At the SevenNet-0 (machine-learned potential) level, hexagonal TiCd$_2$ in P6$_3$/mmc, #194 shows a ΔE$_f$ of 0.15 eV/atom. According to GGA-PBE, monoclinic Y$_2$TaNbO$_8$ in P2, #3 (uniaxially strained by +3% along [010]) has a computed energy gap of 3.63 eV. At the r2SCAN+rVV10 level, trigonal Ti$_2$S$_3$Se in P3m1, #156 shows a mean density of states in a window of roughly ±0.2 eV centred on E$_F$ of 0.166 states/eV per atom. According to r²SCAN, wurtzite indium bismuthide has a lowest ω$_{opt}$(Γ) (< 0 if imaginary) of 20.73 cm-1. At the vdW-DF2 level, a two-dimensional structure of TiSnSe$_4$ (in the HfSnSe$_4$ lattice) (remark: doubtful) shows a mean density of states in a window of roughly ±0.2 eV centred on E$_F$ of 0.276 states/eV per atom. At the GGA-PBE level, tetragonal HfTiO$_4$ (hafnium titanate) in P$\bar{4}$2$_1$m, #113 shows a cell parameter a of 4.755 Å, a c-axis lattice parameter of 6.201 Å, a ρ of 6.877 g/cc, an average nearest-neighbor distance of 1.986 Å, a min. O–1NN distance of 1.950 Å and a first-shell O bond distance (max.) of 2.092 Å. In experiments on HfTiO4 (Pbcn), the density is 7.21 g/cm³. At the HSE06 level, a two-dimensional structure of Sb$_2$Te$_3$ (antimony telluride) (in-plane strain: -3%, biaxial) shows an ionisation energy of 4.65 eV. At the LDA level, hexagonal TiO$_2$ (titanium dioxide) in P6$_4$22, #181 (remark: doubtful) shows a directional harmonic mean hole mass ⟨1/m$_h$*⟩⁻¹ of 1.568 m₀. In the lab, TiO2 (anatase, I41/amd) shows a hole mass of 0.8 m_e.